DFT results

Hf6SnBi2 (P-62c) was studied in r2SCAN+SOC (remark: doubtful: it includes the strain energy of another functional's geometry), where its formation energy from the elements equals -0.15 eV atom⁻¹.